{"formula": "Ca5Mg intermetallic", "sg": "P4/mmm", "case": "(110) face, 11.1 Å film", "xc": "HSE06 hybrid DFT", "workfunction [eV]": 2.89}
{"formula": "RbKN6", "sg": "I422", "xc": "DFT-LDA", "formation energy [eV/atom]": -0.64}